Computed values

We ran r2SCANh on CrOBr₂ [C2/m] and found that its E_g (r2SCANh) is 1.00 eV and its difference between the direct and fundamental band gaps (r2SCANh) is 0.04 eV.
We ran r2SCANh on FeCa₂N₂ [C2/m] and found that its E_g (r2SCANh) is 1.32 eV and its difference between the direct and fundamental band gaps (r2SCANh) is 0.25 eV.
We ran r2SCANh on BiMnNa [P4/nmm] and found that its E_g (r2SCANh) is 1.30 eV and its difference between the direct and fundamental band gaps (r2SCANh) is 0.04 eV.